At the RPBE level, Re at the Σ13 (431)[-111] STGB in bcc Mo (one segregated atom for every 1.01 nm² of boundary) (remark: the same calculation in r2SCAN missed its lab check) shows a solute segregation energy to the lowest-energy site from a substitutional site in bulk Mo (negative if bound) of -0.34 eV.